Computed values

According to optB88-vdW//rev-vdW-DF2, H2 adsorbed on Rh(111) precovered with 11.9 F per nm² (1.01 nm² cell) (remark: a rough estimate, and no saddle) has an energy required to push the molecule through the adsorbed layer, relative to the gas of 0.20 eV.
According to LC-ωPBE-D3(BJ)/SMD//B3LYP-D4 with no outer waters and a literature proton hydration energy, the aqueous equilibrium [Hf(C3H2O4)(H2O)6]²⁺ ⇌ [Hf(C3H2O4)(OH)(H2O)5]⁺ + H⁺ (ligand, in any protonation state: malonate) (remark: the same calculation in ωB97M-V/SMD missed its lab check; the method's mean absolute error on like measurements is 4.1 log units) has a −log Ka at 25 °C of 1.2.
At the rev-vdW-DF2//r²SCAN+rVV10 level, the reaction ZnBr* + F* + HBr(g) → ZnBr2* + HF(g) at the added Zn atom (originally bonded to 5 F) on ZnF2(110) with one added ZnF2 unit (1.65 nm² cell) (remark: not checked against measurements) shows a reaction energy of ligand uptake of -0.45 eV.
According to HSE, F on O's site next to La on Hf's site in HfO2 (Pca21) (charge +1, spin 1/2, on the O site with 3 Hf at a mean 2.10 Å, about C1 symmetry, nucleus: Hf with 7 O at 2.03 to 2.26 Å, 4.01 Å from the atom with the most spin) (remark: a lower, rearranged state exists; the electron may be partly the host's own; the isotropic part lacks core polarization) has a ¹⁷⁷Hf Fermi contact hyperfine interaction of 14.0 MHz and an axial part (A∥ − A_iso)/2 of the ¹⁷⁷Hf hyperfine tensor of 5.02 MHz.
According to HSE06 on r²SCAN geometries, an O atom (bonded to 3 In and 1 Zn; 3.41 Å from the defect) at interstitial H (charge +1; as a hydroxyl; nearest metals Zn at 2.5 Å, Zn at 2.5 Å, Ga at 2.5 Å, In at 2.7 Å and In at 3.2 Å) in amorphous multicomponent oxide with In, Ga and Zn cations in a mole ratio of 2:1:2 (remark: such values missed their lab check; a learned potential made the glass) has a ¹⁷O NMR quadrupolar coupling parameter C_Q of 2.60 MHz.
According to r²SCAN on HSE06 geometries, the W–Mg complex (W(Hf)–Mg(Hf)) in ordered Hf0.5Zr0.5O2 (Pc, no. 7) (polar orthorhombic phase, Hf and Zr in alternate (001) planes, charge -2, spin 1, about C1 symmetry, nucleus: W with 7 O at 2.02 to 2.29 Å, part of the defect and with the most spin) (remark: transition-metal guests' couplings missed their lab check; the orbital term is left out, and may be large; the isotropic part lacks core polarization; in a test radical the isotropic part was over 25% off the all-electron value) has an anisotropic ¹⁸³W hyperfine coupling constant b (A∥ = a + 2b) of 8.33 MHz.
According to RPBE ΔSCF on r²SCAN+rVV10 geometries, a surface Al atom (bonded to 6 Ni and 4 Al, and to Mg of the adsorbate; 0.1 Å below the adsorbate-free surface's top heavy atom) beside adsorbed MgCp2 (with a ligand detached from its metal) on bare (110) face of NiAl (coverage 1.08 per nm²) (remark: its lab check passed, but had no case like this; partly dissociated, with a bond stretched by over 18%) has a ΔBE(Al 2p3/2) vs. the substrate peak of -0.11 eV.
According to LDA, wurtzite-type ZnO containing 8.33 at.% substitutional selenium on an anion basis (stress-free, Zn48O44Se4 cell, uniform polarization reversal through the layered hexagonal structure) (remark: not checked against measurements) has a ferroelectric switching barrier of 183.8 meV per formula unit, an energy of the polarization-reversed state with respect to the starting state, for a fixed dopant arrangement of 0.0 meV per formula unit and a c-axis spontaneous polarization, half the polarization change on switching of 84.2 μC/cm2.
At the r²SCAN level, a Zn atom (bonded to 4 O; 3.48 Å from the defect) at an O vacancy holding one H (charge -1; as H on metal; the missing O was bonded to 2 In and 2 Zn; nearest metals Zn at 1.9 Å, In at 2.1 Å, Zn at 2.7 Å, In at 3.0 Å and Ga at 3.2 Å) in amorphous multicomponent oxide with In, Ga and Zn cations in a mole ratio of 1:1:2 (remark: such values missed their lab check; a learned potential made the glass; metals trap two of the electrons, and in HSE06 such forms are almost never as stable as charge +1) shows a zinc-67 quadrupolar coupling C_Q of -23.9 MHz and an electric field gradient asymmetry parameter of 0.66.
At the r²SCAN+rVV10 level, an S atom (in OS; bonded to O, and to O and Ir of the surface) of reacted SOCl2 (split into ClOS (on Ir and O) and Cl (on Ir)) on Ir(111), with a quarter layer of O in fcc hollows (2×2) (coverage 0.98 per nm²) (remark: other products may be lower) shows a S-O bond distance of 1.43 Å, a sulfur–oxygen bond distance to the surface of 1.50 Å, a sulfur–iridium bond distance to the surface of 2.18 Å and a z − z(top heavy atom of the adsorbate-free surface) of 0.9 Å.
At the HSE level, substitutional N on the Si site near the Si(001) surface covered with HfO2 (1.8 Å into the Si from interface 1, the upper (001) face of Si against HfO2) (remark: one site in one model; shallow levels aren't counted; includes a wider rearrangement of the stack) shows a thermodynamically stable charge state across the entire band gap of Si of -1 e.
According to DD-RSH-CAM, Pd at the Ge position (Pd(Ge)) in alpha-quartz GeO2 has a nearest-neighbour Pd–O distance, charge state -1 of 1.91 Å, a Pd displacement from the ideal lattice site, charge state -1 of 0.44 Å, a nearest-neighbour Pd–O distance, charge state -2 of 1.99 Å, a Pd displacement from the ideal lattice site, charge state -2 of 0.05 Å, a nearest-neighbour Pd–O distance, charge state -4 of 2.00 Å and a Pd displacement from the ideal lattice site, charge state -4 of 1.22 Å.
At the r²SCAN+rVV10 level, a Cl atom (in Cl3Ti; bonded to Ti, and to Si of the surface; one of 2 alike) of reacted TiCl4 (split into Cl3Ti (on Ge and Si) and Cl (on Si)) on (100)-oriented Si0.5Ge0.5 with a bare surface (tilted dimers, p(2×2) superstructure) (coverage 0.82 per nm²) (remark: one random arrangement of the alloy; other products may be lower) shows a Cl-Ti bond distance of 2.50 Å, a chlorine–silicon bond distance to the surface of 2.21 Å and a z − z(top heavy atom of the adsorbate-free surface) of 1.3 Å.
At the r²SCAN+rVV10 level, the clean ZrN(100) surface after uptake of 4.8 H atoms/nm² (0.84 nm² cell) (remark: a rebuilt layer, which a real surface needn't reach) shows a nbb,broken per simulation cell of 1.
At the PBE0-D3(BJ) on r²SCAN+rVV10 geometries level, the reaction Ta-O + CH3OH → Ta-OCH3 + H-O of one molecule with one Ta-O bond in non-crystalline Ta2O5 (at one 2.03 Å bond picked as typical, with the attacked Ta bonded to 6 O, and the leaving O to 3 Ta at angles of 130° and 135° to the bond) (remark: a learned potential made the glass; the attacked bond doesn't fully break) shows a calculated electronic gap of the cell at k = 0 in the transition state (TS) of 5.48 eV and a calculated product-state energy gap of the cell at the Gamma point of 5.49 eV.
According to r²SCAN+rVV10, the reaction O-Si(SiCl3)Cl2* + iPrOH → O-Si(SiCl3)Cl(OiPr)* + HCl (co-reactant's ligand exchange; following O-H* + Si2Cl6 → O-Si(SiCl3)Cl2* + HCl; the grafted Si is bonded to one O of the surface; SiCl3 = trichlorosilyl) on α-cristobalite SiO2(101) with 4.9 single silanols per nm² (1.63 nm² cell) has a new Si-O bond length in the product of 1.63 Å and a new H-O bond length in the product of 0.97 Å.